According to GGA-PBEsol, a neutral Ti vacancy (13-fold site) in Ti6FeGe2 in P-62m (27-atom cell, from the pure elements) has a formation energy of 2.90 eV.
According to LDA, neutral antisite As on the Ga sublattice (site 1 of 4) in Ga3NAs2 in Pmm2 (24 atoms per supercell, pure elements as reference) (remark: doubtful: it includes the strain energy of another functional's geometry) has a formation energy of 1.38 eV.
At the HSE level, a neutral Ca vacancy in Ca2Pd3Si in R-3m (24-atom cell, from the pure elements) (remark: doubtful: it includes the strain energy of another functional's geometry) shows a formation energy of 1.19 eV.
At the WC level, a neutral Au monovacancy (site 3 of 4) in PdAu7Ag4 in P-1 (24 atoms per supercell, pure elements as reference) (remark: doubtful: it includes the strain energy of another functional's geometry) shows a formation energy of 1.29 eV.
According to MS-B86bl, neutral antisite Si on the Pd sublattice in Ti2PdSi2 in P4/mbm (30 atoms per supercell, pure elements as reference) (remark: doubtful: it includes the strain energy of another functional's geometry) has a formation energy of 2.04 eV.
At the r²SCAN level, a neutral Si monovacancy (site 2 of 3) in PtCo7Si3Ge in Pm (24 atoms per supercell, pure elements as reference) shows a formation energy of 2.29 eV.
At the HSE level, a neutral Ti monovacancy (8-fold site) in Ti5P3 in P63/mcm (32-atom supercell, P-rich conditions) (remark: doubtful: it includes the strain energy of another functional's geometry) shows a formation energy of -0.12 eV.
According to PET-OMat-S (machine-learned potential), a neutral S monovacancy in a sheet of Ni2Se3S (36 atoms per supercell, pure elements as reference) has a formation energy of 0.69 eV.